Calculated properties

With r²SCAN+rVV10, we obtain for CsTe2 [C2] a Fröhlich cooling rate of a hot hole of 0.198 eV/ps, a m* of hot holes of 0.320 m0 and a dielectric factor 1/ε∞ − 1/ε_0 in the Fröhlich cooling rate of 0.0383.